{"compound": "two-layer pseudowollastonite (CaSiO3)", "space_group": "C2/c", "system": "Bi substituting for Si (site 1 of 2), 1 in 6", "method": "optB88-vdW", "total magnetization of the cell [Bohr magnetons]": 1, "max. atomic spin moment ms [Bohr magnetons]": 0.374}
{"compound": "trigonal CoNi2PtSi5(11-20) slab", "space_group": "P3m1", "system": "7.5 Å film", "method": "r2SCAN+rVV10", "workfunction [eV]": 4.92}
{"compound": "rhombohedral GaPdRu2Sc4(11-20) slab", "space_group": "R-3m", "system": "4.5 Å film", "method": "PBEsol", "DOS near EF (about ±0.2 eV) [states/eV per atom]": 0.819}
{"compound": "tetragonal Au3Mn", "space_group": "I4/mmm", "method": "PET-OMat-S (machine-learned potential)", "atomic volume [Å3/atom]": 17.2}
{"compound": "cubic AgAl(001) slab", "space_group": "Fd-3m", "system": "4.0 Å film", "method": "HSE06", "remark": "doubtful: the k-mesh, or the interpolation on it, may be too coarse", "DOS near EF (about ±0.2 eV) [states/eV per atom]": 0.327}
{"compound": "theta-Al2Cu", "space_group": "I4/mcm", "system": "substitutional tantalum impurity at the copper site (Ta_Cu), 25% Ta", "method": "HSE06", "DOS near EF (about ±0.4 eV) [states/eV per atom]": 0.316}
{"compound": "monoclinic PSe3Sn", "space_group": "P2_1/c", "system": "substitutional bismuth impurity at the selenium site (Bi_Se) (site 2 of 3), 1 in 24", "method": "r2SCAN", "cell length a [Å]": 7.146, "cell parameter along the b axis [Å]": 7.839, "c lattice constant [Å]": 12.16, "average nearest-neighbor distance at the doped site [Å]": 2.681, "relative variation of the volume per atom [%]": 0.185}
{"compound": "cubic FeRhTaZn", "space_group": "F-43m", "method": "MACE-MPA-0 (machine-learned potential)", "longitudinal wave speed cL in a polycrystal [km/s]": 5.100, "S-wave velocity of the polycrystalline material [km/s]": 2.352, "ΘD (elastic) [K]": 327.0}
{"compound": "triclinic Ge2S3Sb", "space_group": "P-1", "system": "neutral antimony-site vacancy (V_Sb), 36-atom cell, from the pure elements", "method": "rVV10", "ΔEf [eV]": 0.30}
{"compound": "orthorhombic Ag3AlSn4Sr2", "space_group": "C222", "system": "substitutional europium impurity at the strontium site (Eu_Sr), 1 in 6", "method": "PBEsol", "cell length a [Å]": 6.324, "cell parameter along the b axis [Å]": 6.343, "c lattice constant [Å]": 12.15, "average of the 16 shortest interatomic distances from the doping site [Å]": 3.595, "relative variation of the volume per atom [%]": -0.539}
{"compound": "tetragonal Hf5PtZn4(101) slab", "space_group": "P4/mmm", "system": "9.7 Å film", "method": "LDA", "DOS near EF (about ±0.2 eV) [states/eV per atom]": 0.874}
{"compound": "tetragonal Co2CuSi2", "space_group": "P4/mbm", "system": "substitutional gold impurity at the cobalt site (Au_Co), 1 in 12", "method": "HSE06", "DOS near EF (about ±0.4 eV) [states/eV per atom]": 0.203}